First-principles data

Sn on the Ti site at the (131) twin boundary in C54 TiSi2, area per solute 0.73 nm², axis convention a < b < c | RPBE (remark: not checked against measurements; may depend strongly on the coverage) | change in Griffith work of interfacial separation per solute atom (Rice-Wang, negative if embrittling), solute kept at the site where cleavage finds it: -1.60 eV
fluorine-assisted abstraction H2O* + F* → HF* + OH* on Rh(111) precovered with 11.9 F per nm², slab cell with a surface area of 1.01 nm² | optB88-vdW//rev-vdW-DF2 (remark: the same calculation in rev-vdW-DF2 missed its lab check on clean surfaces' barriers; an adsorbed state may be short-lived; the barrier may be too low, as DFT didn't follow the whole path) | activation energy of the reverse reaction from the separately adsorbed products: 1.19 eV